* orthorhombic C8H16B2CaN4 (#68): r2SCAN+rVV10 dNN(C–H) 1.08 Å, dNN(B–H) 1.22 Å, dNN(C–N) 1.34 Å, dNN(Ca–H) 2.30 Å
* orthorhombic Ta3Mo2Ir (#65): DFT-r2SCAN interband imaginary permittivity ε″ at 0.5 eV 55, interband imaginary permittivity ε″ at 0.75 eV 40, interband imaginary permittivity ε″ at 1 eV 41, interband imaginary permittivity ε″ at 1.25 eV 40, interband imaginary permittivity ε″ at 1.5 eV 37, interband imaginary permittivity ε″ at 2 eV 39